Computed values

RPBE//r2SCAN+rVV10 run on hydroxylated wurtzite ZnO (0001) bearing 5.6 bridging OH/nm², reaction O-H* + O-ZnMe* → (O)2Zn* + CH4 (later ligand exchange; following O-H* + ZnMe2 → O-ZnMe* + CH4; the grafted Zn is bonded to one O and one OH of the surface), 1.08 nm² cell (remark: not checked against measurements; may be largely strain; the polar slab has an unscreened field) finished: reaction energy ΔE with the products at infinite separation = 0.77 eV, reaction energy excluding product desorption = 0.87 eV, desorption energy E_des of the gaseous product = -0.10 eV
optB88-vdW//rev-vdW-DF2 run on reaction Cu(CH3C(O)CHC(CH2)O)(acac)* → Cu(acac)* + CH3C(O)CHC(CH2)O* on Al/Cu-terminated θ-CuAl2(101), acac: acetylacetonate (remark: this method puts whole depositions too far uphill) finished: reaction energy with each species adsorbed separately = -0.50 eV
r2SCAN+rVV10//rev-vdW-DF2 run on the reaction SiH3CH3* → SiH2CH3* + H* on Ni/Si-terminated NiSi(111) precovered with 1.9 dmap per nm², 1.54 nm² cell, dmap: 1-dimethylamino-2-propoxide (remark: not checked against measurements; an adsorbed state may be short-lived; the layer rearranges into a lower form than its reference; the layer has a lower arrangement that the search missed) finished: reaction energy with each species adsorbed separately = -1.46 eV
optB88-vdW//rev-vdW-DF2 run on SiClI3* → SiClI2* + I* on Si-terminated HfSi(210) (b < c < a) (remark: not checked against measurements; an adsorbate has partly split; a pose with a barely broken bond is lower) finished: reaction energy with each species adsorbed separately = -0.64 eV
rev-vdW-DF2 run on the reaction Ni(tmeda)Cl* → Ni(tmeda)* + Cl* on Ni(111), tmeda: tetramethylethylenediamine (remark: this method puts whole depositions too far uphill) finished: reaction energy with each species adsorbed separately = -0.17 eV
RPBE//rev-vdW-DF2 run on Si3H8* → SiH3SiH2SiH2* + H* reaction on PF3-precovered (3.1 PF3/nm²) RuSi(110) of CsCl type with Ru/Si termination, 0.97 nm² cell (remark: not checked against measurements; an adsorbate has partly split; it may split as it lands) finished: reaction energy with each species adsorbed separately = 0.09 eV
HSE06-D3(BJ)//r2SCAN+rVV10 run on α-cristobalite SiO2(101) surface with 4.9 single silanol groups/nm², reaction O-Hf(C5H5)(NMe2)2* + O → O-HfO(C5H5)(NMe2)* + NMe2 (ligand's substitution by a radical; following O-H* + HfCp(NMe2)3 → O-Hf(C5H5)(NMe2)2* + HNMe2; the grafted Hf is bonded to one O of the surface), 1.63 nm² cell (remark: not checked against measurements) finished: energy of the separated products relative to the separated reactants = -2.15 eV
rev-vdW-DF2 run on reaction ZrCpCl3* + SiH3* → ZrCpCl2* + SiH3Cl* on Si-terminated ZrSi2(021) (axes c < a < b) (remark: this method puts whole depositions too far uphill) finished: reaction energy with each species adsorbed separately = 0.52 eV
optB88-vdW//rev-vdW-DF2 run on Si2H6* → SiH3SiH2* + H* on the Ni-terminated (100) surface of δ-Ni2Si (b < a < c setting) with 2.9 PF3/nm² preadsorbed, 1.05 nm² cell (remark: not checked against measurements; the layer rearranges into a higher form than its reference, and a lower one may exist; it may split as it lands) finished: reaction energy with each species adsorbed separately = -0.14 eV
rev-vdW-DF2 run on CH3CCHC* → CH2CCHC* + H* on Rh(100) (remark: not checked against measurements) finished: reaction energy with each species adsorbed separately = -0.20 eV
rev-vdW-DF2 run on CH3OH(ads) → CH2OH(ads) + H(ads) on Mo(110) at a C6H6 precoverage of 1.7 nm⁻², 1.75 nm² cell (remark: not checked against measurements) finished: reaction energy with each species adsorbed separately = -0.60 eV
RPBE//rev-vdW-DF2 run on the reaction Al(CH3)2ClF* → Al(CH3)2F* + Cl* on Al/Ru-terminated RuAl(110) (remark: this method puts whole depositions too far uphill; an adsorbate has partly split) finished: reaction energy with each species adsorbed separately = -0.53 eV
RPBE//rev-vdW-DF2 run on the reaction CH3CNCH3* → CH3CNCH2* + H* on Co/Si-terminated CoSi2(110) (remark: not checked against measurements) finished: reaction energy with each species adsorbed separately = 0.57 eV
r2SCAN+rVV10//rev-vdW-DF2 run on Mo(PF3)3(ads) → Mo(PF3)2(ads) + PF3(ads) on hexagonal MoSi2(10-11) (Si termination) (remark: this method puts whole depositions too far uphill) finished: reaction energy with each species adsorbed separately = 0.33 eV
rev-vdW-DF2 run on SiH2F* → SiH2* + F* on Pt(111) (remark: not checked against measurements) finished: reaction energy with each species adsorbed separately = 1.37 eV
rev-vdW-DF2 run on surface reaction AlCl3(ads) + NiCl2(ads) → AlCl4(ads) + NiCl(ads) on Al-terminated Ni2Al3(10-11) (remark: this method puts whole depositions too far uphill) finished: reaction energy with each species adsorbed separately = 0.53 eV
r2SCAN+rVV10//rev-vdW-DF2 run on dissociation of adsorbed HCHO into CH2* and O* on Ru(0001) bearing 1.3 2,3-dimethyl-1,3-butadiene per nm², 1.59 nm² cell, dmbd: 2,3-dimethylbutadiene (remark: not checked against measurements) finished: reaction energy with each species adsorbed separately = -1.24 eV
r2SCAN+rVV10 run on bare TiN(111), ending in Ti, etch step Cl2(g) → 2 Cl (each on 3 Ti) (Cl2 breaking its Cl-Cl bond), 0.93 nm² cell (remark: not checked against measurements; its electronic state is in doubt; r2SCAN+rVV10's magnetism here may be an artefact) finished: ΔE_rxn (separated reactants → product) = -8.04 eV
r2SCAN on r2SCAN+rVV10 geometries run on amorphous HfSiO4, reaction Si-O + CH3OH → Si-OCH3 + H-O of one molecule with one Si-O bond, mean over 3 typical bonds (remark: the same calculation in r2SCAN+rVV10 missed its lab check on reaction energies; a learned potential made the glass; the search is unsure in glasses with a metal; at some sites the attacked bond doesn't fully break) finished: reaction energy ΔE referenced to the isolated molecule and the bare glass, negative if favorable = 1.22 eV
optB88-vdW//rev-vdW-DF2 run on reaction Ir(C2H4)2(Cp)* → Ir(C2H4)(Cp)* + C2H4* on Ir(211) (remark: this method puts whole depositions too far uphill; an adsorbate's ring lies on the surface, and has nearly left its metal) finished: reaction energy with each species adsorbed separately = -0.59 eV
r2SCAN+rVV10//rev-vdW-DF2 run on step in which adsorbed CH3C(CH)(CH3)NH2 and adsorbed O react to give adsorbed CH3C(C)(CH3)NH2 and adsorbed OH on W(110) (remark: not checked against measurements) finished: reaction energy with each species adsorbed separately = 0.52 eV
PBE0-D3(BJ) on r2SCAN+rVV10 geometries run on amorphous SiC:H with a hydrogen content of 42 at.% (simulation cell Si40C44H60), reaction Si-C + CH3OH → Si-OCH3 + H-C of one molecule with one Si-C bond, at one 1.88 Å bond picked as typical, with the attacked Si bonded to 3 C and 1 Si, and the leaving C to 2 H and 2 Si at angles of 101°, 113° and 116° to the bond (remark: the same calculation in r2SCAN+rVV10 missed its lab check on reaction energies; the glass is a bond-switching model) finished: reaction energy ΔE referenced to the isolated molecule and the bare glass, negative if favorable = 0.36 eV
PBE0-D3(BJ) on r2SCAN+rVV10 geometries run on a-Ta2O5, reaction Ta-O + HBr → Ta-Br + H-O of one molecule with one Ta-O bond, at one 1.9 Å bond picked as typical, with the attacked Ta bonded to 6 O, and the leaving O to 3 Ta at angles of 125° and 140° to the bond (remark: the same calculation in r2SCAN+rVV10 missed its lab check on reaction energies; a learned potential made the glass; other bonds change too; the search is unsure in glasses with a metal; the molecule splits at another bond first; the attacked bond doesn't fully break) finished: reaction energy ΔE referenced to the isolated molecule and the bare glass, negative if favorable = 2.31 eV
r2SCAN+rVV10//rev-vdW-DF2 run on SiH3–Cl bond-breaking step SiH3Cl* → SiH3* + Cl* on Si-terminated t-WSi2(112) with 4.0 N(CH3)2 nm⁻² preadsorbed, 1.24 nm² cell (remark: not checked against measurements) finished: reaction energy with each species adsorbed separately = -0.89 eV
optB88-vdW//rev-vdW-DF2 run on the reaction AlH(CH3)2* → AlH(CH3)* + CH3* on Al/Ni-terminated NiAl(110) precovered with 2.4 (Cp) per nm², 1.64 nm² cell (remark: this method puts whole depositions too far uphill; the layer rearranges into a higher form than its reference, and a lower one may exist; the search may have missed a lower arrangement of the layer) finished: reaction energy with each species adsorbed separately = 0.43 eV
optB88-vdW//rev-vdW-DF2 run on elementary step Ti(CH3)Cl2* → TiCl2* + CH3* over Si/Ti-terminated C54-TiSi2(131) with lattice axes ordered a < b < c (remark: this method puts whole depositions too far uphill) finished: reaction energy with each species adsorbed separately = -0.13 eV
rev-vdW-DF2 run on Nb(CH3)* → Nb* + CH3* on the Si-terminated NbSi2(10-12) surface with 9.8 Si nm⁻² preadsorbed, 1.53 nm² cell (remark: this method puts whole depositions too far uphill; the surface itself rearranges) finished: reaction energy with each species adsorbed separately = -0.88 eV
r2SCAN+rVV10 run on bare α-Al2O3(1-102) slab, etch step *Al + *OH + HF(g) → *Al-F + H2O(g) (HF turning OH into H2O; once the site has reacted with 1 HF), 1.22 nm² cell (remark: not checked against measurements; other bonds change too) finished: energy of the separated products relative to the separated reactants for the best site found = 0.08 eV
rev-vdW-DF2 run on reaction (MeCp)* → cyclo[C(CH2)CHCHCHCH]* + H* on Al-terminated D023-ZrAl3(110) (remark: not checked against measurements) finished: reaction energy with each species adsorbed separately = 0.30 eV
optB88-vdW//rev-vdW-DF2 run on the reaction PH3* → PH2* + H* on Cu(111) (remark: not checked against measurements) finished: reaction energy with each species adsorbed separately = -0.06 eV
r2SCAN+rVV10//rev-vdW-DF2 run on the reaction Ni(Cp)* → Ni(cyclo[CCHCHCHCH])* + H* on Si-terminated NiSi2(111) precovered with 15.6 Ni per nm², 1.15 nm² cell (remark: this method puts whole depositions too far uphill) finished: reaction energy with each species adsorbed separately = 0.75 eV
optB88-vdW//rev-vdW-DF2 run on elementary step *HfNI → *HfI + *N on the Hf/N-terminated (100) facet of HfN (remark: this method puts whole depositions too far uphill) finished: reaction energy with each species adsorbed separately = 2.82 eV